DFT results

Formula  Space group  Theory  Elastic constant (C11) [GPa]  Elastic constant (C12) [GPa]  Elastic constant (C13) [GPa]  Elastic constant (C22) [GPa]  Elastic constant (C23) [GPa]  Elastic constant (C33) [GPa]
Ta6WMo5  Immm, #71  DFT (r2SCAN)  344  170  218  392  170  345
VO2F (vanadium dioxyfluoride)  Cc, #9  DFT (r2SCAN)  57.8  -13.5  22.6  73.0  16.3  132